Computed values

TiAuAl, thin film exposing the (112̄0) face, approximately 9 Å thick, with Cd on the outermost Al sites
functional: DFT-HSE06
mean density of states in a window of roughly ±0.2 eV centred on E_F: 0.780 states/eV per atom

Ba3Ga3Si2NbO14 (P321)
functional: SCAN0
remark: doubtful: the cell isn't fully relaxed
calculated largest energy gap near the Fermi level: 6.455 eV
calculated HOMO-LUMO gap: 6.455 eV

MgAg2GeS4 (Pmn21), Si substituting for Ge, 1 in 4
functional: OFR2
remark: doubtful: it includes the strain energy of another functional's geometry
substitutional energy: -0.93 eV

MgZn₃C₄N₈ (C2, monoclinic)
functional: DFT-HSE06
remark: doubtful
harmonic mean of the directional hole effective masses: 1.542 mₑ